Calculations on thermal ALD of ZrSi2 on Si-terminated ZrSi2(021) (axes c < a < b) from ZrI4, then SiCl4, then H2 (doses: 10 Pa for 2 s then 100 Pa for 10 s then 100 Pa for 10 s, with 5 s purges) with a mean-field microkinetic model on RPBE//rev-vdW-DF2 (worse than guessing on published processes) (remark: this model missed its lab check; some by-products' volatility is assumed; no growth of ZrSi2; that may be false, as this functional puts deposition too far uphill) yield a net Si growth per cycle (100 °C) of 0.00 atoms/nm², a net Zr growth per cycle (100 °C) of 0.00 atoms/nm², a net Si growth per cycle (200 °C) of 0.00 atoms/nm², a net Zr growth per cycle (200 °C) of 0.00 atoms/nm², a net Si growth per cycle (300 °C) of 0.00 atoms/nm² and a net Zr growth per cycle (300 °C) of 0.00 atoms/nm².
Calculations on TiSi thermal ALD on TiSi(210), Si-terminated (axes b < c < a), Ti(N(CH<sub>3</sub>)<sub>2</sub>)4 dose followed by SiH<sub>3</sub>Cl dose (doses: 10 Pa for 2 s then 100 Pa for 10 s, with 5 s purges) with a mean-field microkinetic model on RPBE//rev-vdW-DF2 (worse than guessing on published processes) (remark: this model missed its lab check; growth from the precursor alone may be false; the model has no sink for the precursor's carbon, so any that stays limits growth; saturation is unsure, as dense layers rebuild the surface; no growth of TiSi; that may be false, as this functional puts deposition too far uphill) yield a net Si growth per cycle (400 °C) of 0.00 atoms/nm² and a net Ti growth per cycle (400 °C) of 0.00 atoms/nm².